Compound & Symmetry & Case & Theory & Remark & Result \\
\hline
Mo3SSe4Te & Cm & - & r²SCAN+D3(BJ) & - & calculated smallest direct gap 1.474 eV \\
NbGaF6 & P312 & -0.8% biaxial strain in the (0001) plane & PBEsol & doubtful & volume 18.5 Å³ per atom \\